Calculated properties

4H-carborundum [P63mc], complex of antisite silicon on the carbon sublattice and a fluorine interstitial, 4H polytype, +3 charge state, C site with 4 Si neighbors at 1.89 Å / r²SCAN (remark: such values missed their lab check; the frozen core may make Si's shifts 10 to 20% too large) / Si 2p binding energy shift relative to defect-free bulk in the initial-state approximation (single atom 0.9 Å from the defect centre) 1.72 eV / Si 2p binding energy shift relative to defect-free bulk in the initial-state approximation (single atom 2.3 Å from the defect centre) 2.32 eV / initial-state ΔEB(Si 2p) w.r.t. perfect crystal (avg. of 2 atoms at r = 2.4 Å from defect center, lower-valued of 2 site types at this r) 0.61 eV / initial-state Si 2p core-level binding energy shift relative to the pristine crystal for an atom 2.4 Å from the defect center (higher value of 2 inequivalent site types at that distance) 1.95 eV / initial-state ΔEB(Si 2p) w.r.t. perfect crystal (avg. of 2 atoms at r = 3.4 Å from defect center, lower-valued of 2 site types at this r) 1.02 eV / initial-state Si 2p core-level binding energy shift relative to the pristine crystal for an atom 3.4 Å from the defect center (higher value of 2 inequivalent site types at that distance) 1.27 eV